Simulation summary

| Formula | Space group | Theory | Cohesive energy with spin-orbit coupling [eV/atom] |
|---|---|---|---|
| LiY2PtO6 | P21/c | DFT (r2SCAN) | 5.70 |
| Cu2Ta4O11 | C2/c | DFT (r2SCAN) | 6.66 |